First-principles data

| Formula | Symmetry | System | Method | Remark | Substitution energy E<sub>sub</sub> [eV] |
|---|---|---|---|---|---|
| Ti<sub>2</sub>TaC<sub>3</sub> | P-3m1 | nitrogen-on-carbon substitution (next to 3 Ta and 3 Ti), site fraction 1/12 | optPBE-vdW | doubtful: it includes the strain energy of another functional's geometry | -1.40 |